Simulation summary

r²SCAN predicts that S substituting for Si at the coincidence interface of B20 CoSi(001) with bcc Ta(110) (substituting for Si 0.5 Å from the interface plane, one solute atom per 1.15 nm², matched at 6:15 surface cells, rotated by 1°, Ta strained by 2.7% and -3.2%) (remark: not checked against measurements; an idealized interface, with no sites tried inside the Ta; r2SCAN probably overstates its magnetism; the host has moments that may be an artifact; the interface was relaxed in a higher electronic state) has a segregation energy from a substitutional site in bulk CoSi (negative if bound) of -1.67 eV.
r²SCAN gives Ru substituting Co at the coincidence heterointerface of B20-structure CoSi(001) with O-terminated α-quartz SiO2(0001) (Co-site substitutional solute 3.0 Å off the interface plane, 1 solute per 1.54 nm², 8:7 surface-cell ratio, 0° in-plane rotation, SiO2 under 2.9% and 1.8% strain) (remark: not checked against measurements; an idealized interface, with no sites tried inside the SiO2; the partner has distorted; r2SCAN probably overstates its magnetism; the host has moments that may be an artifact; the interface was relaxed in a higher electronic state) a segregation energy from a substitutional site in bulk CoSi (negative if bound) of -0.72 eV.